Computed values

Formula	Case	Theory	Remark	Isotropic Hf-177 hyperfine coupling of the atom with the most spin (charge state 0) [MHz]
H_i near the a-HfO$_{2}$/a-Al$_{2}$O$_{3}$ interface	2.7 Å from interface 1 in a-HfO$_{2}$, bonded to 1 O for q = +1 and to 2 Hf for q = -1	DFT-HSE06	one site in one model; the H stays a proton, with its electrons on the stack's own atoms; this method missed its lab check	145.0
H_i near the a-HfO$_{2}$/a-SiO$_{2}$ interface	4.0 Å from interface 1 in a-HfO$_{2}$, bonded to 1 O for q = +2 and to 3 Hf for q = -1	DFT-HSE06	one site in one model; the H stays a proton, with its electrons on the stack's own atoms; this method missed its lab check	77.2